Computed values

According to HSE06+D3, chalcopyrite BeSiAs2 has a theoretical smallest valence-to-conduction band separation at the same k-point of 1.56 eV, a theoretical band gap with SOC of 1.45 eV, a ρ of 4.28 g/cm^3 and a signed distance to the hull of all other phases (positive above) of -117 meV per atom.
According to DFT-r2SCAN, the (101) surface of Fe3Co in P4/mmm has a surface energy of 2.82 J m⁻².
At the DFT-r2SCAN level, rhombohedral Zr4ScSe8 in R-3m shows a formation enthalpy of -1.66 eV/atom.
At the DFT-r2SCAN level, ullmannite NiSbS shows a net magnetic moment μ of 0.00 μ_B/atom.
According to DFT-r2SCAN, triclinic Mo2Bi3SbO12 in P1 has a cell volume per atom of 14.0 A^3/atom.
According to r2SCAN+U, monoclinic CaCr3P4O14 in P2_1/c (remark: the crystal is unstable) has a −ΔE_rxn with H2O(s) of 1.50 eV per molecule.
According to HSE06+D3, monoclinic SnSe2O8 in C2/c (temperature: 300) has a lattice contribution to the thermal conductivity at 300 K, maximum over all directions (Boltzmann transport, HSE06) of 3.67 W/m-K, a κL,avg (300 K, isotopically pure, BTE, HSE06) of 1.82 W/m-K, a four-phonon scattering rate normalized to the total rate for heat-carrying phonons at 300 K (BTE at the HSE06 level) of 22.0 %, a phonon MFP at 50% of cumulative κL at 300 K from the HSE06 Boltzmann transport equation of 15.7 nm, a lattice thermal conductivity along the a axis at 300 K from the Boltzmann transport equation with HSE06 of 2.03 W/m-K and a bb component of the lattice thermal conductivity tensor at 300 K (BTE with HSE06 force constants) of 1.08 W/m-K.
At the DFT-r2SCAN level, beta-Y2Si2O7 in C2/m shows a ρ of 4.01 g/cm^3, a signed distance to the hull of all other phases (positive above) of -23 meV per atom and an atomization energy per atom of 6.91 eV/atom. Measurements on it find a density of 4.02 g/cm³ (β, theoretical (X-ray) density).
According to a learned potential, harmonic, on a structure that the potential relaxed and DFT didn't, tetragonal AlTlSe2 in I4/mcm has a MLIP-predicted lowest ω_opt(Γ) (< 0 if imaginary) of 17 cm^-1, a highest zone-centre mode wavenumber from an ML force field neglecting LO/TO splitting of 414 cm^-1, a lowest phonon frequency at cell-doubling wavevectors from a machine-learning potential (negative if imaginary) of 11 cm^-1, a frequency of the most unstable phonon mode with a machine-learned interatomic potential (negative, or 0 if all modes are stable) of 0 cm^-1, a maximum phonon frequency (machine-learning potential) of 420 cm^-1 and an average phonon frequency from a machine-learning interatomic potential of 156 cm^-1.
According to strained cells' levels (r2SCAN, without spin-orbit coupling), rock-salt BaTe in Fm-3m has a valence-band deformation potential of 1.8 eV.
At the DFT-HSE06 level, RbCu3Se2 in C2/m shows a theoretical smallest valence-to-conduction band separation at the same k-point of 1.10 eV.
According to DFT-r2SCAN, monoclinic FeMnY2O6 in P2_1/c (temperature: 300) has a proportion of heat-carrying phonon scattering due to four-phonon interactions in an r2SCAN BTE calculation at 300 K of 5.0 % and a thermal-conductivity-weighted median phonon mean free path at 300 K from r2SCAN BTE calculations of 35.4 nm.
At the DFT-r2SCAN level, orthorhombic CrSmB4 in Pbam shows a ρ of 6.64 g/cm^3, a signed distance to the hull of all other phases (positive above) of -66 meV per atom and a N(EF) of 0.05 per eV per atom.
At the Meep, on r2SCAN level, tetragonal Y5GeSi2 in I4/mcm shows an extinction ratio of the wire-grid polariser at a wavelength of 365 nm of 21.6 dB and a wire-grid polarizer transmittance at 365 nm of 66 %.
According to r2SCANh, hexagonal Nb7Li3O19 in P6_3/m has a formation enthalpy of -2.78 eV/atom.
At the DFT-r2SCAN level, tetragonal AuNb in P4/nmm shows a cell volume per atom of 17.8 A^3/atom.
At the r2SCAN with the coupling to phonons level, tetragonal ThY4N5 in I4/m shows a Sommerfeld constant γ from r2SCAN of 4.56 mJ/(mol K²).
According to DFT-HSE06, monoclinic Sm2O3 in C2/m (remark: 4f levels left out) has a theoretical smallest valence-to-conduction band separation at the same k-point of 5.41 eV and a theoretical band gap with SOC of 5.24 eV. In the lab, Sm2O3 (B-form, C2/m) shows an optical gap of 5.04 eV (film, 298 K, UV absorption edge).
At the DFT-r2SCAN level, the (101) facet of CaBe2Ge2-type Ni2PrAs2 (spin-paired calculation) shows a work function φ of 3.09 eV.
According to DFT-r2SCAN, GdRu2Al10 in Cmcm has a theoretical VBM–CBM gap of 0.00 eV.
According to Boltzmann equation in the hybrid HSE06, orthorhombic BaSi6N8 in Imm2 has a coherence (tunnelling) conductivity normalised to total κL at 300 K (HSE06 + BTE) of 1.51 %, a mean relative phonon linewidth at 300 K (HSE06) of 0.5 % and an orientation-averaged phonon thermal conductivity at 300 K calculated with the HSE06 hybrid functional of 20.98 W/m-K.
At the r2SCAN+rVV10 level, monoclinic MgSb2Se4 in C2/m shows a net magnetic moment μ of 0.00 μ_B/atom.
According to r2SCANh, monoclinic AgLa3O6 in P2/m has a high-frequency dielectric constant of 4.85, a wavenumber of the lowest optical phonon at the Γ point of 49 cm^-1 and a max. Gamma-point phonon frequency (incl. LO/TO splitting) of 653 cm^-1.
According to r2SCAN+rVV10, tetragonal Bi2SnLa4 in I-42d has a ρ of 7.63 g/cm^3, a signed distance to the hull of all other phases (positive above) of 8 meV per atom, an atomization energy per atom of 4.71 eV/atom and a N(EF) of 0.78 per eV per atom.
At the DFT-r2SCAN level, triclinic Al3Ca3N5 in P-1 shows a r2SCAN Boltzmann-transport lattice thermal conductivity κl along the best-conducting direction at 300 K of 6.54 W/m-K and a κL(isotopically pure)/κL(natural) − 1 (r2SCAN, 300 K) of 0.52 %.
At the DFT-r2SCAN level, orthorhombic TiGeSi in Cmcm shows a formation enthalpy of -0.47 eV/atom.
At the DFT-r2SCAN level, Ba4SI3 in R-3m shows a theoretical VBM–CBM gap of 0.00 eV.
According to DFT-r2SCAN, tetragonal Ti8GaN4 in I4/m has a bulk modulus B0 of 181 GPa.
At the DFT-r2SCAN level, gamma-AlTi shows a cell volume per atom of 16.2 A^3/atom.
At the r2SCAN+rVV10 level, cubic Hg6Sb5Br7 in Pa-3 shows a shear modulus G of 10 GPa and an E-modulus of 29 GPa.
According to DFT-r2SCAN, SrAg4Ge2 in Cmmm has a ρ of 7.74 g/cm^3, a signed distance to the hull of all other phases (positive above) of 35 meV per atom, an atomization energy per atom of 3.23 eV/atom and a N(EF) of 0.33 per eV per atom.
According to DFT-HSE06, orthorhombic La2Ra2O5 in Cmce has a theoretical VBM–CBM gap of 4.52 eV.